Simulation summary

compound	case	functional	remark	Arrhenius E_des for intact molecular desorption at 400 °C [eV]	log10 of the pre-exponential factor for molecular desorption in s⁻¹ at 400 °C	log10 of the rate constant for non-dissociative desorption in s⁻¹ at 250 °C	log10 of the rate constant for non-dissociative desorption in s⁻¹ at 400 °C	log10 of the rate constant for non-dissociative desorption in s⁻¹ at 550 °C
a-SiO₂ (4.1 OH/nm²)	MoO2Cl2 adsorbed on a full inhibitor layer of trimethoxy(propyl)silane (bound by Si(nPr)(OMe)3 + H* → SiC5H13O2* + CH4O; 2.8 per nm²), less one molecule per cell,, 1.45 nm² cell	transition-state theory on r2SCAN+rVV10	not checked against measurements; one patch of a glass that a learned potential made; the slab has a lower form; with estimated vibrations	0.83	17.6	9.6	11.4	12.5